Calculations on a surface Ir atom (bonded to 9 Ir, and to Cl and W of the adsorbate; 0.1 Å above the adsorbate-free surface's top heavy atom) beside the adsorbed product of the step WCl5 → WCl4* + Cl* on bare Ir(111) (coverage 0.98 per nm²) with r2SCAN ΔSCF on r2SCAN+rVV10 geometries (remark: its lab check passed, but had no case like this; the product may have lower forms) yield an Ir 4f7/2 core-level binding energy relative to EF (calibrated against one experimental peak) of 60.51 eV, an Ir 4f7/2 core-level shift with respect to the substrate line of -0.30 eV, an initial-state contribution to the substrate-referenced iridium 4f7/2 binding-energy shift of -0.33 eV and a final-state contribution to the Ir 4f7/2 core-level shift relative to the substrate peak of 0.03 eV.